We ran r2SCAN meta-GGA on CuCa2O2Br (R-3m, rhombohedral) (constrained to the Ca2CuO2Cl lattice) and found that its average nearest-neighbor distance is 2.147 Å and its ⟨d⟩ from the Br site to its 6 NNs is 3.022 Å. We ran r2SCAN meta-GGA on GaZnTiCa (F-43m, cubic) (constrained to the CaScZnGa lattice) and found that its average nearest-neighbor distance is 3.013 Å and its ⟨d⟩ from the Ti site to its 8 NNs is 3.013 Å. When Ga5N2As2Sb (R3m, rhombohedral) ((0001) biaxial strain, ε = -1%) is calculated with r2SCAN meta-GGA (remark: without LO-TO splitting), the highest-frequency Γ mode without LO–TO splitting is 634 cm^-1. When CdNa2I4 (I-42m, tetragonal) is calculated with HSE06 hybrid DFT, the E_form is -1.17 eV atom⁻¹. When ordered Cs1.5K0.5Te (P-4m2, tetragonal) is calculated with GGA-PBEsol, the theoretical lowest direct bandgap is 1.879 eV. When Sn4SSe7 (P3m1) is calculated with rVV10 (remark: without LO-TO splitting), the highest-frequency Γ mode without LO–TO splitting is 279 cm^-1. We ran DFT-LDA on AgKF6 (R-3m, rhombohedral) and found that its harmonic mean of the directional hole effective masses is 3.586 mₑ, its G_Hill is 11.51 GPa, its modulus of elasticity (Hill average) is 30.84 GPa, its stiffness matrix element C11 is 54.18 GPa and its stiffness matrix element C12 is 27.05 GPa. When Ga4In2P3Sb3 (P3m1, trigonal) is calculated with GGA-PBEsol, the incompressibility is 59 GPa.